Nb$_5$Ru$_6$Zn (space group Cmmm, no. 65), 99Ru Mössbauer spectrum
functional: r²SCAN
site-averaged isomer shift δ$_{IS}$ (rel. to Ru metal): -0.07 mm/s

La2Mg2Al15 (space group R-3m)
functional: r²SCAN
occupation n_5d per La atom: 2.3
occupied La 5d band center relative to the Fermi level: -2.44 eV
occupation n_4f per La atom: 0.2
occupied La 4f band center relative to the Fermi level: -1.15 eV
occupation n_3p per Al atom: 2.2
occupied Al 3p band center relative to the Fermi level: -3.85 eV